{"compound": "Ca2ZrS4", "space_group": "Pbam", "system": "(010) surface, ending in S over Zr, from the bulk band edges", "method": "r²SCAN", "electron affinity χ [eV]": 4.6}
{"compound": "BaAu2SnS4", "space_group": "C2221", "system": "(011) surface, ending in AuS2 over 2 S, from the bulk band edges", "method": "HSE06", "electron affinity χ [eV]": 4.2}
{"compound": "TiO(SO4)", "space_group": "Pnma", "system": "(100) slab, terminated by O over S, from the bulk band edges", "method": "r²SCAN", "electron affinity χ [eV]": 6.3}
{"compound": "KCuO2", "space_group": "Cmcm", "system": "(100) surface, ending in KCuO2 over KCuO2, from the bulk band edges", "method": "HSE06", "electron affinity χ [eV]": 2.6}
{"compound": "La2MoN4 (011) surface", "space_group": "P21/c", "system": "terminated by N over N and LaN, from the bulk band edges", "method": "HSE06", "electron affinity χ [eV]": 1.6}
{"compound": "Cd4BeTe5 (132) surface", "space_group": "I-4", "system": "terminated by Te over Cd4BeTe3, from the bulk band edges", "method": "HSE06", "electron affinity χ [eV]": 3.8}
{"compound": "BaTe3", "space_group": "P-421m", "system": "(201) surface, ending in half a plane of Ba over 3 Te, from the bulk band edges", "method": "HSE06", "electron affinity χ [eV]": 3.4}
{"compound": "CuZnF4", "space_group": "C2/c", "system": "(010) surface, ending in 4 F over Zn, from the bulk band edges", "method": "HSE06", "electron affinity χ [eV]": 4.7}
{"compound": "Zr6O11 (100) surface", "space_group": "Pmm2", "system": "terminated by ZrO2 (out of Zr3O6) over Zr3O5, from the bulk band edges", "method": "HSE06", "electron affinity χ [eV]": 2.2}
{"compound": "Ba3Bi2(PO4)4 (100) surface", "space_group": "C2/c", "system": "terminated by a half layer of Ba over O, from the bulk band edges", "method": "r²SCAN", "electron affinity χ [eV]": 0.4}
{"compound": "Hf3N4 (201) surface", "space_group": "C2/m", "system": "terminated by N over Hf, from the bulk band edges", "method": "HSE06", "electron affinity χ [eV]": 4.2}
{"compound": "Ga4GeSb2Te (001) surface", "space_group": "I-42m", "system": "terminated by a half layer of Ga over 2 Sb, from the bulk band edges", "method": "HSE06", "electron affinity χ [eV]": 3.7}
{"compound": "Ba5V5O14 (10-10) surface", "space_group": "P-3m1", "system": "terminated by Ba2VO (out of Ba2VO2) over O, from the bulk band edges", "method": "r²SCAN", "electron affinity χ [eV]": 1.9}
{"compound": "CaBiRuO6 (2-1-12) surface", "space_group": "P-31c", "system": "terminated by O over a half layer of CaO2 and O, from the bulk band edges", "method": "r²SCAN", "electron affinity χ [eV]": 5.3}
{"compound": "CuCdVO4", "space_group": "Cmcm", "system": "(010) surface, ending in 2 O over Cu, from the bulk band edges", "method": "r²SCAN", "electron affinity χ [eV]": 4.4}
{"compound": "CuMg2InS4 (110) surface", "space_group": "I-42m", "system": "terminated by S over 2 Mg, from the bulk band edges", "method": "HSE06", "electron affinity χ [eV]": 3.7}
{"compound": "Ti2FeNiSb2", "space_group": "R3m", "system": "(01-12) surface, ending in 2 Sb over FeNi, from the bulk band edges", "method": "HSE06", "electron affinity χ [eV]": 3.6}
{"compound": "Ga2SeS", "space_group": "P-3m1", "system": "(0001) surface, ending in Se over Ga, from the bulk band edges", "method": "r2SCAN+rVV10", "electron affinity χ [eV]": 3.8}
{"compound": "La2Ti3O9 (31-1) surface", "space_group": "C2/m", "system": "terminated by La2O3 over Ti3O6, from the bulk band edges", "method": "r²SCAN", "electron affinity χ [eV]": 2.3}
{"compound": "Y3In5S12 (10-1) surface", "space_group": "P21/m", "system": "terminated by a half layer of Y over InS, from the bulk band edges", "method": "r²SCAN", "electron affinity χ [eV]": 4.1}
{"compound": "BaCo3O6", "space_group": "C2/m", "system": "(001) surface, ending in half a plane of Ba over 3 O, from the bulk band edges", "method": "r2SCAN+U", "electron affinity χ [eV]": 0.5}
{"compound": "olivine Co2SiO4 (100) surface", "system": "terminated by Co over 2 O, from the bulk band edges", "method": "HSE06", "electron affinity χ [eV]": 1.9}
{"compound": "CaLaCrWO6 (10-1) surface", "space_group": "Pc", "system": "terminated by a half layer of O over 2 O, O, CaLaCrW, O and 2 O, from the bulk band edges", "method": "HSE06", "electron affinity χ [eV]": 2.9}
{"compound": "SrZrSe3 (001) surface", "space_group": "Pnma", "system": "terminated by Se over Sr, from the bulk band edges", "method": "r2SCAN+rVV10", "electron affinity χ [eV]": 4.4}
{"compound": "Ag2SO3 (010) surface", "space_group": "P21/c", "system": "terminated by Ag over Ag and O, from the bulk band edges", "method": "r²SCAN", "electron affinity χ [eV]": 2.6}
{"compound": "GaAl3N4 (011) surface", "space_group": "Pm", "system": "terminated by GaAlN2 over Al2N2, from the bulk band edges", "method": "r²SCAN", "electron affinity χ [eV]": 2.0}
{"compound": "Si(CN2)2 (100) surface", "space_group": "Pn-3m", "system": "terminated by a half layer of Si over 2 N, from the bulk band edges", "method": "HSE06", "electron affinity χ [eV]": 2.7}
{"compound": "Ba2MgB2S6 (100) surface", "space_group": "C2/m", "system": "terminated by S over Ba, from the bulk band edges", "method": "HSE06", "electron affinity χ [eV]": 2.4}
{"compound": "Ba3P2O (010) surface", "space_group": "Pbam", "system": "terminated by Ba over O, from the bulk band edges", "method": "HSE06", "remark": "The ionisation energy lies outside the usual range, so it may be wrong", "electron affinity χ [eV]": 0.4}
{"compound": "1T-HfS2", "space_group": "P-3m1", "system": "(0001) surface, ending in S over Hf, from the bulk band edges", "method": "r2SCAN+rVV10", "electron affinity χ [eV]": 5.2}
{"compound": "SrTe3O8 (110) surface", "space_group": "P42/m", "system": "terminated by a half layer of Sr over O, from the bulk band edges", "method": "HSE06", "electron affinity χ [eV]": 2.0}
{"compound": "MgAl2Se4 (0001) surface", "space_group": "R-3m", "system": "terminated by Se over Al, from the bulk band edges", "method": "HSE06", "electron affinity χ [eV]": 3.4}